| formula | case | functional | remark | adsorption energy (negative if bound) [eV] |
|---|---|---|---|---|
| amorphous InGaZnO4 bearing 6.9 OH per nm², with adsorbed HF | molecularly adsorbed at 0.86 per nm² | RPA+rSE@PBEsol//r²SCAN+rVV10 | not checked against measurements; one small patch, and a learned potential made the glass; the surface is metastable, as it has a lower form; at best metastable, as a reacted form is lower in r2SCAN+rVV10; a bond of the surface opens | -0.82 |
| EtSH adsorbed on hydroxylated bixbyite In2O3(111), with 3.4 bridging OH per nm² | molecularly adsorbed at 0.56 per nm² | r²SCAN+rVV10 | not checked against measurements; at best metastable, as a reacted form is lower in r2SCAN+rVV10 | -0.84 |